DFT results

H/Ge(001)-(2×1) (fully covered apart from the reacting sites), band of the Ge-Si stretch of SiH3 bonded to Ge (2 modes per cell) at the reacting site after the step Si2H6(g) → SiH3* + SiH3* (at the two atoms of one dimer (bare Ge and bare Ge)), 2.6 nm² cell / r2SCAN+rVV10 (remark: the product may have lower forms) / avg. bond length (stretching bonds) 2.380 Å / interatomic force constant along the bond axis, from the Cartesian Hessian 8.5 eV/Å²
hydroxylated (101) face of α-cristobalite SiO2 with 4.9 OH nm⁻² present as single silanols, band of the O-H stretch of weakly hydrogen-bonded OH bonded to Si (3 modes per cell) at the reacting site before the step O-H* + Si(nPr)(OMe)3 → O-Si(nPr)(OMe)2* + MeOH, 1.6 nm² cell / DFT-PBEsol / avg. bond length (stretching bonds) 0.985 Å
β-Si3N4(0001) with surface densities of 6.0 nm⁻² for NH2 and 6.0 nm⁻² for NH, band of the antisymmetric C-H stretch of CH3 bonded to C (2 modes per cell) at the reacting site after the step N-H* + Si(nPr)Cl3 → N-Si(nPr)Cl2* + HCl, 1.5 nm² cell / r2SCAN+rVV10 (remark: the product may have lower forms) / avg. bond length (stretching bonds) 1.094 Å / interatomic force constant along the bond axis, from the Cartesian Hessian 29.5 eV/Å²
hydroxylated monoclinic HfO2(-111), with 2.3 terminal OH and 2.3 bridging OH per nm², band of the Hf-O stretch of OH bonded to two Hf (mixed with the skeletal bend at Hf bonded to three Cl and three O; one mode per cell) at the reacting site after the step O-H* + HfCl4 → O-HfCl3* + HCl, 1.3 nm² cell / rev-vdW-DF2 (remark: the product may have lower forms) / avg. bond length (stretching bonds) 2.159 Å